Task: estimate the r2SCAN result for the (001) surface of ZrNbCo2 (P21/m) (ending in Zr over Co).
Answer: isotropic surface stress f (tensile positive) 2.0 N/m

Task: estimate the r2SCAN result for the (101) facet of paolovite (Pd₂Sn) (top layer Pd, then Sn and 2 Pd).
Answer: isotropic surface stress f (tensile positive) 1.5 N/m

Task: estimate the r2SCAN result for the (110) surface of Pt3Ge (C2/m) (ending in Pt over Pt2Ge).
Answer: isotropic surface stress f (tensile positive) 3.9 N/m

Task: estimate the r²SCAN+rVV10 result for a Hg₃CdSe₄(010) slab (Pmn2₁, #31) (top layer Hg₂Se₂, then HgCdSe₂).
Answer: isotropic surface stress f (tensile positive) 0.4 N/m

Q: What does r2SCAN give for a C49 zirconium disilicide(021) slab (top layer Si, then Si and Zr)?
A: The isotropic surface stress f (tensile positive) is 1.7 N/m.

Task: estimate the r2SCAN result for the (0001) surface of Mn3Ir (P63/mmc) (ending in Mn3Ir over Mn3Ir).
Answer: isotropic surface stress f (tensile positive) 1.3 N/m

Task: estimate the r²SCAN+U result for a Ba₂Ni₂ClF₇(100) slab (P2₁/m, #11) (top layer 2 F, then 2 F and Ba).
Answer: isotropic surface stress f (tensile positive) 0.7 N/m

Q: What does r2SCAN give for an AlB2-type holmium diboride(101̄1) slab (top layer B, then Ho)?
A: The isotropic surface stress f (tensile positive) is 2.6 N/m.